Simulation summary

optB88-vdW//r²SCAN+rVV10 predicts that the reaction Ru(C6H6)(chd) → C12H13Ru* + H* (by C-H scission; Ru(C6H6)(chd) = (benzene)(1,3-cyclohexadiene)ruthenium) at a full inhibitor layer of aniline (bound by aniline → C6H6N* + ½ H2; 1.9 per nm²) on bare ruthenium(0001) (slab cell with a surface area of 1.57 nm²) (remark: not checked against measurements; a spectator ligand has slipped on or left its metal; an unconfirmed saddle; the top may be a constrained point on the way into the layer) has an apparent activation energy relative to the separated reactants of -0.04 eV, an activation barrier from the adsorbed state of 1.06 eV and a ΔETS, inhibited minus uninhibited surface, each at its best site of 2.42 eV. r²SCAN+rVV10 gives the reaction O-H* + MoCl5 → O-MoCl4* + HCl at a full inhibitor layer of ethanethiol (bound by EtSH + OH* → C2H5S* + H2O; 4.5 per nm²), less one molecule per cell, on OH-terminated amorphous Al₂O₃ (7.2 OH nm⁻²) (slab cell with a surface area of 1.11 nm²) (remark: not checked against measurements; one patch of a glass that a learned potential made; the slab has a lower form) an apparent activation energy relative to the separated reactants of -0.68 eV, an activation barrier from the adsorbed state of 0.81 eV, a ΔETS, inhibited minus uninhibited surface, each at its best site of 0.63 eV, a ΔE, separated reactants → adsorbed products of -1.43 eV and a net reaction energy with reactants and products at infinite separation of -1.14 eV. r²SCAN+rVV10 predicts that the reaction N-H* + HfCp2Cl2 → N-Hf(C5H5)2Cl* + HCl (HfCp2Cl2 = dichlorobis(cyclopentadienyl)hafnium) on amorphous Si3N4 with 4.3 NH2 and 4.3 NH per nm² (1.16 nm² cell) (remark: this method missed its lab check on barriers; its edge-sharing tetrahedra may be unusually reactive; one patch of a glass that a learned potential made; the slab has a lower form) has an apparent activation energy relative to the separated reactants of -0.01 eV. optB88-vdW//r²SCAN+rVV10 gives the reaction [C5H13O2Si]* + Ru(PhEt)(Et-chd) → [C5H13O2Si]Ru(PhEt)* + Et-chd (Ru(PhEt)(Et-chd) = (1-ethyl-1,4-cyclohexadiene)(ethylbenzene)ruthenium) at a full inhibitor layer of trimethoxy(propyl)silane (bound by Si(nPr)(OMe)3 + H* → SiC5H13O2* + CH4O; 2.8 per nm²) on amorphous SiO2 with 4.1 OH per nm² (1.45 nm² cell) (remark: not checked against measurements; from a constrained structure, not a true saddle; one patch of a glass that a learned potential made; the constraint may raise the top; the slab has a lower form; the true top may be higher) an apparent activation energy relative to the separated reactants of 1.94 eV.